Nb3MoRu2 (space group P4/mmm), -1.5% uniaxial strain along [001] by PET-OMAD-S (machine-learned potential) => energy relative to the unstrained cell 3.033 meV/atom, uniaxial stress, positive in tension -4.148 GPa